Simulation summary

| crystal | system | method | remark | energy change upon passivation, with atoms supplied by or released as F<sub>2</sub> molecules and the Fermi energy at the center of the Al<sub>0.25</sub>Ga<sub>0.75</sub>N bandgap (negative when exothermic) [eV] | passivation energy ΔE<sub>pass</sub> with HF as precursor and 1/2 H<sub>2</sub> as by-product (negative = exothermic), E<sub>F</sub> at midgap of Al<sub>0.25</sub>Ga<sub>0.75</sub>N [eV] |
|---|---|---|---|---|---|
| an N dangling bond (backed by three Ga) with added F near the interface of Al2O3 on Al0.25Ga0.75N(0001) | 1.2 Å into the Al0.25Ga0.75N from interface 2, the N face, (000-1), of Al0.25Ga0.75N against Al2O3 | r2SCAN | one site in one model; the site was built around H, so may be tight; a lower structure may be missing; the passivant doesn't stay bonded at the defect; the defect moves or rebonds away from this site; its depth differs with its charge; not checked against measurements | -2.41 | 0.41 |
| V_O–F complex near the SiO<sub>2</sub>/polar Al<sub>0.25</sub>Ga<sub>0.75</sub>N interface | 1.0 Å into the amorphous SiO2 from interface 1, the metal face, (0001), of Al0.25Ga0.75N against SiO2 | HSE06 | one site in one model; includes a wider rearrangement of the stack; not checked against measurements | -5.63 | -2.72 |